Computed values

orthorhombic HfTiI5Br (space group Amm2, no. 38) (2/2 superlattice) was studied in rev-vdW-DF2, where its mean distance from Hf to its 7 nearest neighbours equals 2.874 Å.